Task: estimate the r2SCAN result for Ba<sub>3</sub>Pt<sub>2</sub>ZrO<sub>9</sub> [P6<sub>3</sub>/mmc, hexagonal].
Answer: net spin moment 0.0 μB/atom

Q: What does r2SCAN give for KBa<sub>3</sub>BiZn<sub>2</sub>Ge<sub>3</sub>O<sub>14</sub> [P2<sub>1</sub>, monoclinic]?
A: The density ρ is 5.07 g/cc and the energy relative to competing phases is 51 meV atom⁻¹.